Computed values

Compound	Symmetry	System	Method	Remark	Result
simple cubic antimony	-	-	DFT-LDA	-	mean Fermi speed 15.62 10⁵ m/s
AsP	-	2D sheet	DFT-LDA	-	E_f 0.2 eV/atom
TaNbN2	P-6, #174	+2% [0001] uniaxial strain	DFT (PBEsol)	-	computed VBM–CBM gap 0.0 eV
Pd5AlI2	-	2D sheet, uniaxial strain εyy = +1.5%, y in-plane and ⊥ shortest lattice vector	r2SCAN meta-GGA	without LO-TO splitting	top zone-centre optical mode 265 cm⁻¹
Si4GeSn3	P2, #3	(001) plane strained biaxially by -3%	revPBE	-	average DOS within approximately ±0.2 eV of the Fermi level 0.036 states/eV per atom
Ni2Cu5	R-3m, #166	(0001) plane strained biaxially by -2.4%	MEAM (force field)	-	total energy per atom referenced to zero strain 14.87 meV/atom; average in-plane stress (σxx + σyy)/2 (tensile > 0) -9.266 GPa
Ga2AlSb3	C2/m, #12	(001) plane strained biaxially by +2%	DFT (PBEsol)	-	atomic volume 23 A^3/atom
TlGaBi2	P4/mmm, #123	+0.8% [100] uniaxial strain	PET-OMat-S (machine-learned potential)	-	atomic volume 30 A^3/atom